{"compound": "solid Ga2(C6H12NO)2(Me)4 (C6H12NO has SMILES CC([O-])=NC(C)(C)C)", "system": "molecular crystal, space group P-1, hypothetical packing copied from the Al analogue", "method": "r2SCAN-D4//rev-vdW-DF2", "remark": "the same calculation in rev-vdW-DF2 missed its lab check on differences between like compounds; melting and decomposition are ignored; this method overstates metal-organics' vapor pressures, on average over tenfold; a free molecule has an imaginary mode", "log10(p_vap/Pa) at -25 °C": 0.0, "log10(p_vap/Pa) at 25 °C": 2.7, "log10(p_vap/Pa) at 75 °C": 4.6, "T_sub(P_vap = 1 Torr) [K]": 286}
{"compound": "solid Ga(C3H9As)Cl3 (C3H9As has SMILES C[As](C)C)", "system": "molecular crystal, space group P21/m, 2 formula units per primitive cell", "method": "r2SCAN+rVV10//rev-vdW-DF2", "remark": "the same calculation in rev-vdW-DF2 missed its lab check on differences between like compounds; melting and decomposition are ignored", "log10(p_vap/Pa) at 25 °C": -3.9, "log10(p_vap/Pa) at 100 °C": 0.2, "log10(p_vap/Pa) at 150 °C": 2.1, "log10(p_vap/Pa) at 200 °C": 3.5, "T_sub(P_vap = 1 Torr) [K]": 425}
{"compound": "solid Cu(C7H10F6NO2)2 (C7H10F6NO2 has SMILES COCCNCC([O-])(C(F)(F)F)C(F)(F)F)", "system": "crystal of discrete molecules packed in P-1, 3 f.u. in the primitive cell", "method": "r2SCAN-D4//rev-vdW-DF2", "remark": "the same calculation in rev-vdW-DF2 missed its lab check on differences between like compounds; melting and decomposition are ignored; this method overstates metal-organics' vapor pressures, on average over tenfold", "log10(p_vap/Pa) at 25 °C": -6.2, "log10(p_vap/Pa) at 150 °C": 1.2, "log10(p_vap/Pa) at 200 °C": 3.1, "log10(p_vap/Pa) at 250 °C": 4.6, "T_sub(P_vap = 1 Torr) [K]": 446}
{"compound": "solid In(py)Br3", "system": "molecular crystal, space group Pbca, 8 formula units per primitive cell", "method": "r2SCAN-D4//rev-vdW-DF2", "remark": "the same calculation in rev-vdW-DF2 missed its lab check on differences between like compounds; melting and decomposition are ignored; this method overstates metal-organics' vapor pressures, on average over tenfold; the crystal's structure is less sure, from a coarse mesh; a very soft mode may overstate the entropy and pressure", "log10(p_vap/Pa) at 25 °C": -2.7, "log10(p_vap/Pa) at 100 °C": 1.0, "log10(p_vap/Pa) at 150 °C": 2.7, "log10(p_vap/Pa) at 200 °C": 4.0, "T_sub(P_vap = 1 Torr) [K]": 405}
{"compound": "crystalline NbOCl3", "system": "crystallizing as chains in P-421m, with Z = 4 for the primitive cell", "method": "r2SCAN-D4//rev-vdW-DF2", "remark": "the same calculation in rev-vdW-DF2 missed its lab check on differences between like compounds; melting and decomposition are ignored; the crystal's vibrations may need more k-points", "log10(p_vap/Pa) at 25 °C": -3.9, "log10(p_vap/Pa) at 125 °C": 0.9, "log10(p_vap/Pa) at 175 °C": 2.5, "log10(p_vap/Pa) at 225 °C": 3.8, "T_sub(P_vap = 1 Torr) [K]": 434}
{"compound": "crystalline WF6", "system": "molecular solid, orthorhombic Pnma, 4 formula units per unit cell", "method": "rev-vdW-DF2", "remark": "this method missed its lab check on differences between like compounds; melting and decomposition are ignored; the volume may be wrong, to judge by measurements; this functional's sublimation energies depend on the pseudopotentials", "log10(p_vap/Pa) at -150 °C": -1.4, "log10(p_vap/Pa) at -100 °C": 2.9, "log10(p_vap/Pa) at -50 °C": 5.2, "log10(p_vap/Pa) at 25 °C": 7.2, "T_sub(P_vap = 1 Torr) [K]": 161}
{"compound": "solid Co(C9H15O2)3 (C9H15O2 has SMILES CCCCC(C(C)=O)=C(C)[O-])", "system": "crystal of discrete molecules packed in P-1, 2 f.u. in the primitive cell", "method": "rev-vdW-DF2", "remark": "this method missed its lab check on differences between like compounds; melting and decomposition are ignored; this method overstates metal-organics' vapor pressures, on average over tenfold; a very soft mode may overstate the entropy and pressure; this functional's sublimation energies depend on the pseudopotentials", "log10(p_vap/Pa) at 25 °C": -13.0, "log10(p_vap/Pa) at 200 °C": -0.1, "log10(p_vap/Pa) at 250 °C": 1.9, "log10(p_vap/Pa) at 300 °C": 3.7, "T_sub(P_vap = 1 Torr) [K]": 528}
{"compound": "solid Hf(C8H13O3)2(OiPr)2 (C8H13O3 has SMILES CC([O-])=CC(=O)OC(C)(C)C)", "system": "crystal of discrete molecules packed in C2/c, 2 f.u. in the primitive cell", "method": "PBE0-D4//rev-vdW-DF2", "remark": "the same calculation in rev-vdW-DF2 missed its lab check on differences between like compounds; melting and decomposition are ignored; this method overstates metal-organics' vapor pressures, on average over tenfold; a very soft mode may overstate the entropy and pressure", "log10(p_vap/Pa) at 25 °C": -0.6, "log10(p_vap/Pa) at 100 °C": 3.4, "log10(p_vap/Pa) at 150 °C": 5.3, "log10(p_vap/Pa) at 200 °C": 6.8, "T_sub(P_vap = 1 Torr) [K]": 345}
{"compound": "solid Cu(C7H11N2)(C5H12Si) (C7H11N2 has SMILES CC([NH-])=CC1=NCCC1, C5H12Si has SMILES C=C[Si](C)(C)C)", "system": "crystal of discrete molecules packed in P21/c, 4 f.u. in the primitive cell", "method": "PBE0-D4//rev-vdW-DF2", "remark": "the same calculation in rev-vdW-DF2 missed its lab check on differences between like compounds; melting and decomposition are ignored; this method overstates metal-organics' vapor pressures, on average over tenfold", "log10(p_vap/Pa) at 25 °C": -0.1, "log10(p_vap/Pa) at 50 °C": 1.3, "log10(p_vap/Pa) at 100 °C": 3.4, "log10(p_vap/Pa) at 150 °C": 5.1, "T_sub(P_vap = 1 Torr) [K]": 341}
{"compound": "crystalline Mn(CO)5Cl", "system": "molecular solid, orthorhombic Pnma, 4 formula units per unit cell", "method": "r2SCAN-D4//rev-vdW-DF2", "remark": "the same calculation in rev-vdW-DF2 missed its lab check on differences between like compounds; melting and decomposition are ignored; this method overstates metal-organics' vapor pressures, on average over tenfold", "log10(p_vap/Pa) at -25 °C": -1.6, "log10(p_vap/Pa) at 25 °C": 1.3, "log10(p_vap/Pa) at 75 °C": 3.3, "T_sub(P_vap = 1 Torr) [K]": 316}
{"compound": "solid Al2(C5H12N2)(Me)4", "system": "molecular crystal, space group P2/c, 2 formula units per primitive cell", "method": "r2SCAN+rVV10//rev-vdW-DF2", "remark": "the same calculation in rev-vdW-DF2 missed its lab check on differences between like compounds; melting and decomposition are ignored", "log10(p_vap/Pa) at 25 °C": -2.5, "log10(p_vap/Pa) at 50 °C": -1.1, "log10(p_vap/Pa) at 100 °C": 1.2, "log10(p_vap/Pa) at 150 °C": 3.0, "T_sub(P_vap = 1 Torr) [K]": 398}
{"compound": "solid Ni(C14H23)2 (C14H23 has SMILES CC(C)c1cc(C(C)C)c(C(C)C)[cH-]1)", "system": "P-1 molecular crystal with 1 formula unit in the primitive unit cell", "method": "rev-vdW-DF2", "remark": "this method missed its lab check on differences between like compounds; melting and decomposition are ignored; this method overstates metal-organics' vapor pressures, on average over tenfold; this functional's sublimation energies depend on the pseudopotentials", "log10(p_vap/Pa) at 25 °C": -7.8, "log10(p_vap/Pa) at 175 °C": 0.7, "log10(p_vap/Pa) at 225 °C": 2.4, "log10(p_vap/Pa) at 275 °C": 3.8, "T_sub(P_vap = 1 Torr) [K]": 489}
{"compound": "solid Ga(dmap)2(Me)", "system": "crystal of discrete molecules packed in P-1, 2 f.u. in the primitive cell", "method": "rev-vdW-DF2", "remark": "this method missed its lab check on differences between like compounds; melting and decomposition are ignored; this method overstates metal-organics' vapor pressures, on average over tenfold; this functional's sublimation energies depend on the pseudopotentials", "log10(p_vap/Pa) at 25 °C": -1.4, "log10(p_vap/Pa) at 50 °C": 0.0, "log10(p_vap/Pa) at 100 °C": 2.3, "log10(p_vap/Pa) at 150 °C": 3.9, "T_sub(P_vap = 1 Torr) [K]": 370}
{"compound": "solid compound W(C2HF6P)(CO)5 (C2HF6P denotes the species with SMILES FC(F)(F)PC(F)(F)F)", "system": "crystal of discrete molecules packed in P-1, 2 f.u. in the primitive cell", "method": "PBE0-D4//rev-vdW-DF2", "remark": "the same calculation in rev-vdW-DF2 missed its lab check on differences between like compounds; melting and decomposition are ignored; this method overstates metal-organics' vapor pressures, on average over tenfold; a very soft mode may overstate the entropy and pressure", "log10(p_vap/Pa) at -50 °C": -1.4, "log10(p_vap/Pa) at 0 °C": 2.2, "log10(p_vap/Pa) at 25 °C": 3.5, "log10(p_vap/Pa) at 50 °C": 4.6, "T_sub(P_vap = 1 Torr) [K]": 272}
{"compound": "solid Cu(C7H10F6NO)2 (C7H10F6NO has SMILES CNC(C)CC([O-])(C(F)(F)F)C(F)(F)F)", "system": "crystal of discrete molecules packed in P2/c, 2 f.u. in the primitive cell", "method": "r2SCAN+rVV10//rev-vdW-DF2", "remark": "the same calculation in rev-vdW-DF2 missed its lab check on differences between like compounds; melting and decomposition are ignored", "log10(p_vap/Pa) at 25 °C": -6.9, "log10(p_vap/Pa) at 100 °C": -2.2, "log10(p_vap/Pa) at 150 °C": 0.0, "log10(p_vap/Pa) at 200 °C": 1.7, "T_sub(P_vap = 1 Torr) [K]": 489}
{"compound": "crystalline Ga2Br6", "system": "crystal of discrete molecules packed in P21/c, 2 f.u. in the primitive cell", "method": "rev-vdW-DF2", "remark": "this method missed its lab check on differences between like compounds; melting and decomposition are ignored; a very soft mode may overstate the entropy and pressure; this functional's sublimation energies depend on the pseudopotentials", "log10(p_vap/Pa) at 25 °C": -0.7, "log10(p_vap/Pa) at 50 °C": 0.6, "log10(p_vap/Pa) at 100 °C": 2.6, "log10(p_vap/Pa) at 150 °C": 4.1, "T_sub(P_vap = 1 Torr) [K]": 361}
{"compound": "solid Al(C4H14BN2)2H (C4H14BN2 has SMILES CN(C)[BH2-]N(C)C)", "system": "molecular crystal, space group Pnn2, 2 formula units per primitive cell, an ordered model of a disordered crystal", "method": "r2SCAN-D4//rev-vdW-DF2", "remark": "the same calculation in rev-vdW-DF2 missed its lab check on differences between like compounds; melting and decomposition are ignored; this method overstates metal-organics' vapor pressures, on average over tenfold", "log10(p_vap/Pa) at 25 °C": -1.0, "log10(p_vap/Pa) at 100 °C": 2.2, "log10(p_vap/Pa) at 150 °C": 3.7, "log10(p_vap/Pa) at 200 °C": 4.9, "T_sub(P_vap = 1 Torr) [K]": 371}
{"compound": "solid Ga2(C2H7N2)2H4 (C2H7N2 has SMILES CN(C)[NH-])", "system": "molecular crystal, space group Cc, 2 formula units per primitive cell", "method": "r2SCAN-D4//rev-vdW-DF2", "remark": "the same calculation in rev-vdW-DF2 missed its lab check on differences between like compounds; melting and decomposition are ignored; this method overstates metal-organics' vapor pressures, on average over tenfold", "log10(p_vap/Pa) at 25 °C": -0.2, "log10(p_vap/Pa) at 75 °C": 2.1, "log10(p_vap/Pa) at 125 °C": 3.8, "T_sub(P_vap = 1 Torr) [K]": 349}